4H-SiC (P63mc), C on Si's site next to Mg on Si's site, 4H polytype, charge -2, C1 symmetry by r2SCAN -> interatomic distance d_C–C from the defect C, averaged over 2 adjacent C atoms 1.624 Å, net integrated spin magnetization 0 μ_B
GaAlAs2 (P-4m2) containing 1.4×10²¹ C atoms/cm³ in place of 6.25% of the As atoms, periodically doped ordered alloy, neutral impurities, r2SCAN cell parameters from before doping, excluding SOC by HSE06 on r2SCAN geometries (remark: not checked against measurements) -> distance of EF below the VB edge 0.264 eV, depth of EF below the CB edge 1.995 eV
amorphous ZrF4 (a-ZrF4), reaction Zr(C2H5)4* → Zr vacancy + Zr(C2H5)4(g) at a top Zr atom (originally bonded to 6 F), 1.39 nm² surface cell by HSE06-D3(BJ)//r2SCAN+rVV10 (remark: not checked against measurements; one site of one small amorphous model) -> desorption energy (E_des) of the etch product 2.36 eV
In-Ga-O in the amorphous phase (In:Ga at. ratio 1:2), In atom (bonded to 6 O; 2.77 Å from the defect) at an O vacancy holding two H (charge 0; as two H on metals; the missing O was bonded to 1 In and 2 Ga; nearest metals Ga at 2.0 Å, Ga at 2.2 Å, In at 2.3 Å, Ga at 2.8 Å and Ga at 3.5 Å) by LAK on r2SCAN geometries (remark: such values missed their lab check, which had only other elements; a learned potential made the glass) -> ¹¹⁵In quadrupole coupling C_Q (eQV_zz/h) -199 MHz
SiO2/Si(110), interstitial H (charge +1; 1.7 Å into the Si from the interface; nearest its centre are H at 0.0 Å, Si at 1.6 Å and Si at 1.6 Å) in a stack by PBEsol on HSE06 geometries (remark: atoms' shifts narrowly missed their lab check; one small model of the interface) -> initial-state contribution to the defect-induced O 1s binding-energy shift of an atom 3.7 Å from the defect's center 0.54 eV, initial-state contribution to the defect-induced Si 2p binding-energy shift of an atom 3.8 Å from the defect's center 0.58 eV, initial-state contribution to the defect-induced Si 2p binding-energy shift of an atom 4.0 Å from the defect's center 0.39 eV
interstitial Co atom in amorphous hydrogenated silicon carbonitride, a-SiCN:H, containing 21 at.% H, charge state 0, averaged over cells by DD-PBE0 on r2SCAN geometries (remark: not checked against measurements; the glass is a bond-switching model; the guest binds to a flaw of the glass in some cells; charge or spin leaves the guest in some cells; an electronic state is unsure) -> migration barrier over 10 Å from the lowest-energy site 2.33 eV
subsurface interstitial S under the Si-terminated hexagonal MoSi2(10-11) surface, 1.4 S atoms/nm², most stable site up to 2.15 Å deep by rev-vdW-DF2 (remark: a host atom moved far off its site; metastable, as a structure with a displaced host atom lies over 1 eV lower) -> lowest of the three vibrational frequencies of S (host atoms fixed) 190 1/cm, S vib. freq. (fixed host, 2nd highest of 3 modes) 274 1/cm, ν_max(S) (highest of 3 modes, fixed host) 439 1/cm
Ta2AlC (P6_3/mmc), vacancy-mediated migration of Bi, substitutional on the Al site, paired with V_Al by r2SCAN -> local magnetic moment on Bi in the most stable configuration 0 μ_B, relaxation volume Ω_rel of the lowest-energy state 6.0 Å3, closest Bi-Ta contact in the lowest-energy structure 2.81 Å, closest Bi-Al contact in the lowest-energy structure 3.09 Å